Computed values

a mean-field microkinetic model on rev-vdW-DF2 (worse than guessing on published processes) gives ABC-type thermal ALD of Cu on Cu(111) (A = Cu(acac)2, B = O2, C = NH3) (doses: 10 Pa for 2 s then 100 Pa for 10 s then 100 Pa for 10 s, with 5 s purges, acac: acetylacetonate) (remark: this model missed its lab check; the precursor already loosens a ligand as it lands; the model has no sink for the precursor's carbon, so any that stays limits growth; no sign that the precursor is stable; saturation is unsure, as dense layers rebuild the surface; the film may be impure; near this end, a gap in growth may be false, as a full layer can jam in the model) a highest temperature of the ALD window (scanned from 50 to 400 °C) of 200 °C.
HSE06-D3(BJ)//r²SCAN+rVV10 predicts that the etch step *Ga + *OH + HF(g) + NH3(g) → *Ga-F + H2O(g) + NH3(g) (HF turning OH into H2O, with NH3 as the proton's relay) on GaN(10-10), with one OH on each top Ga and one H on each top N (0.99 nm² cell) (remark: not checked against measurements; a higher saddle may lie on the way; the saddle covers only a later part of the step) has an activation barrier (from the start of the path) of 0.40 eV, a transition-state energy (relative to the separated reactants) of -1.03 eV and an overall barrier (largest rise from any state to a later one, desorption included) of 1.23 eV.
LDA on r²SCAN+rVV10 geometries gives a shorted capacitor of polar (Pca21) Hf0.5Zr0.5O2 (001) between RuAl(110) electrodes (8 cation planes thick, ordered alloy, CsCl-type RuAl strained to fit the film, abrupt single-domain model, polarization counted from cubic fluorite, with 1 O removed for each outermost cation at its top interface, polarized toward the top interface) (remark: the same calculation in HSE06 missed its lab check; a band edge may be pinned at the Fermi level) an electron barrier (interface that the polarization points away from) of 1.14 eV, an electron barrier (interface that the polarization points toward) of 0.25 eV, a hole barrier (interface that the polarization points away from) of 2.81 eV and a hole barrier (interface that the polarization points toward) of 3.70 eV.
r²SCAN ΔSCF predicts that a Ti atom (bonded to 1 H at 1.81 Å, 1 C at 2.16 Å and 3 Al at 2.67 to 2.83 Å; bonded to the added H; in the electrode's outer plane) at H on O's site (1.6 Å into the monoclinic HfO2(001) from the electrode's outer plane) in a stack of Ti3AlC–monoclinic HfO2–Ti3AlC junction with all three layers (001)-oriented (remark: atoms' shifts narrowly missed their lab check; one small model of the interface; the stack's own moments are left out) has a core-level Ti 2p binding-energy shift (relative to the same atom without the defect) of -0.21 eV.